First-principles data

* Mo at the Rh(111)/TaN(0001) coincidence interface with N-terminated WC-type TaN, one solute atom per 1.00 nm², with TaN strained 1.5% and 1.5% to fit a 16:13 surface-cell match at 13.9° rotation: RPBE (remark: not checked against measurements; an idealized interface, with no sites tried inside the TaN) E_seg,min (from a bulk Rh substitutional site, negative if bound) -0.24 eV
* F diffusion along the Σ17 (530)[001] symmetric tilt grain boundary in bcc W: r²SCAN (remark: this method missed its lab check) energy of substitutional F relative to the lowest-energy F configuration there 0.00 eV, interstitial fluorine energy relative to the most stable fluorine state there 0.04 eV
* tetragonal IrO₂ (space group P4₂/mnm, tetragonal), Mo diffusion via vacancies, Ir-site substitutional–vacancy pair, vacancy also on the Ir site: RPBE on r²SCAN geometries (remark: the same calculation in r2SCAN missed its lab check; a lower path may be missing) Ea for diffusion at constant cv 3.30 eV
* (0001) GaN capped with HfO₂, N atom (bonded to 4 Ga at 1.88 to 2.04 Å; 1.9 Å from the defect's centre; 1.5 Å into the GaN from the interface at the Ga face (0001) of GaN) at a Ga dangling bond (backed by three N) (charge +1; 1.2 Å into the GaN from the interface at the Ga face (0001) of GaN) in a stack: r²SCAN ΔSCF on HSE06 geometries (remark: atoms' shifts narrowly missed their lab check; one small model of the interface) ΔBE (N 1s, same atom, with defect minus without) 0.75 eV
* monoclinic HfO₂, Se incorporated on the O sublattice (SeO), threefold-coordinated O site, neutral charge state, Se relaxed off-site, defect concentration 1 × 10²⁰ cm⁻³: r²SCAN + T-matrix and Boltzmann transport (remark: this method missed its lab check; the host's anharmonic force constants fit less well than usual) average rate of phonon scattering by defects at 1.5 THz 4.1 ns⁻¹, average rate of phonon scattering by defects at 2 THz 19 ns⁻¹, average rate of phonon scattering by defects at 3 THz 79 ns⁻¹, average rate of phonon scattering by defects at 4 THz 79 ns⁻¹, average rate of phonon scattering by defects at 6 THz 120 ns⁻¹, average rate of phonon scattering by defects at 8 THz 130 ns⁻¹
* bare Cu(110), surface Cu atom (bonded to H and 7 Cu; 0.1 Å above the adsorbate-free surface's top heavy atom) beside the adsorbed product of the step SiH4 → SiH3* + H*, coverage 0.93 per nm²: r²SCAN on r²SCAN+rVV10 geometries (remark: the product may have lower forms) ground-state partial charge on Cu from Bader analysis 0.12 e, Cu Bader charge (core-hole state, incl. hole charge) 0.59 e
* reaction CH₃OH* → CH₂OH* + H* on Mo(110) with 1.1 toluene per nm² preadsorbed, in-plane cell area 1.75 nm²: optB88-vdW//rev-vdW-DF2 (remark: the same calculation in rev-vdW-DF2 missed its lab check on clean surfaces' barriers) activation barrier relative to the adsorbed reactant 0.78 eV, activation energy of the reverse reaction from the separately adsorbed products 1.06 eV
* gas-phase dissociative electron attachment e⁻ + PGMEA → CH3OCH2CHCH3⁻ (as loosely held pieces) + OAc, parent molecule: 1-methoxy-2-propyl acetate: CCSD(T)//ωB97X-D3(BJ) (remark: not checked against measurements) thermochemical threshold Eth(0 K) 2.70 eV
* cubic ordered ZnSe₀.₂₅S₀.₇₅ (space group P4̄3m, cubic), Mg incorporated on the Zn sublattice (MgZn), ordered structure, atoms exchanged with the bulk elements: HSE06 (remark: not checked against measurements) formation energy for EF in the middle of the band gap -1.02 eV, equilibrium charge state for a mid-gap Fermi level 0.00 e, charge-state 0 formation energy (EF at the VB maximum) -1.02 eV
* tetragonal O₄SiZr (space group I4₁/amd, tetragonal), Y incorporated on the Zr sublattice (YZr), net spin moment: 2 μB for charge +1, 1 μB for charge 0: HISS (remark: from an extrapolated curve; such values missed their lab check) reorganization energy in charge state +1, from the optimized geometry of charge state 0 1.22 eV, S (q = +1, from the q = 0 geometry) 28
* monoclinic O₂Zr, Y incorporated on the Zr sublattice paired with F incorporated on the O sublattice (YZr–FO), charge +1, spin 1/2, on the O site with 3 Zr at a mean 2.09 Å, about C1 symmetry, nucleus: O with 3 Zr at 2.05 to 2.18 Å, 2.82 Å from the atom with the most spin: HSE06 PAW-sphere p spin population of the atom 0.039 electrons
* tetragonal (P42/nmc) Hf0.5Zr0.5O2, clamped to the polar phase's (011) plane at -1% biaxial strain, in its own lowest orientation, one quasi-random Hf16Zr16O64 cell: HSE06 on r²SCAN+rVV10 geometries (remark: the same calculation in r2SCAN+rVV10 missed its lab check) energy relative to the polar orthorhombic Pca2_1 film 49.1 meV per formula unit
* bare β-Si₃N₄ (101̄0) surface, N atom (bonded to 2 C and Si, and to Si of the surface) of intact adsorbed SiMe3(NMe2), adsorbate coverage of 0.76 per nm²: r²SCAN on r²SCAN+rVV10 geometries (remark: a bond of the surface opens) ground-state partial charge on N from Bader analysis -1.61 e, N Bader charge (core-hole state, incl. hole charge) -1.38 e, extra electrons in the adsorbate's Bader volumes with the core hole relative to the ground state (overestimate of charge transfer) 0.16
* AsGa, Pt in an interstitial position (Ptᵢ), charge state +1, total spin 1/2, approximate point group C1: PBEsol on HSE06 geometries summed spin population Σρ(As) 0.72 electrons, summed spin population Σρ(Ga) 0.17 electrons, summed spin population Σρ(Pt) 0.12 electrons
* bare rutile TiO₂(110), ordered monolayer of the carboxylic acid C13H10O2 (R-COOH → RCOO* + H*, R = biphenyl-4-yl, H* on a surface anion), 5.23 molecules/nm², 2 per cell: r²SCAN+rVV10 on rev-vdW-DF2 geometries (remark: not checked against measurements; sensitive to the slab's thickness; not every molecule is bonded to the surface; protons moved, so the layer isn't quite the equation's product) reaction energy per molecule relative to the uncoated surface and gas-phase molecules (negative = favorable) -2.20 eV
* AlH(CH₃)(ads) on Ni₂Al₃(101̄1) with Al termination: rev-vdW-DF2 minimum Al-Al bond length between adsorbate and surface 2.71 angstrom, smallest bond length between H of the adsorbate and Al of the surface 1.72 angstrom, Al-C bond length of the adsorbed species 1.97 angstrom, C-H bond length of the adsorbed species 1.10 angstrom, Al-H bond length of the adsorbed species 1.76 angstrom